First-principles data

Crystal & Space group & Case & Theory & Remark & Surface energy γ [J m⁻²] \\
\hline
YZn$_{11}$Al (11$\bar{1}$) surface & C2/m & - & r2SCAN & - & 1.01 \\
CsHoCdTe3 & Cmcm & (010) surface & r2SCAN+rVV10 & may be polar & 0.64 \\
SrLaFeSnO$_6$ (11$\bar{3}$) surface & Pc & - & r2SCAN+U & - & 1.26 \\
Hf$_3$O (10$\bar{1}$0) surface & R$\bar{3}$c & - & r2SCAN & - & 2.13 \\
Er$_4$CdS$_7$ (010) surface & Cm & - & r2SCAN+rVV10 & - & 1.21 \\
Cu$_2$AlBS$_4$ (110) surface & I$\bar{4}$ & - & r2SCAN & - & 1.13 \\
HgGa2Se3 & P21/m & (100) surface & r2SCAN & - & 0.04 \\
Ga$_2$BiAs (102) surface & I$\bar{4}$2d & - & r2SCAN+rVV10 & - & 0.65 \\
Ti$_4$Al (012) surface & Imma & - & r2SCAN & - & 1.94 \\
LaIrIn$_2$ (010) surface & Pbcm & - & r2SCAN & - & 0.92 \\
BaRh$_2$Ga$_3$ (010) surface & Cmcm & - & r2SCAN & - & 1.04 \\
Ba$_2$CaO$_3$ (10$\bar{1}$1) surface & P$\bar{3}$m1 & - & r2SCAN & - & 0.56 \\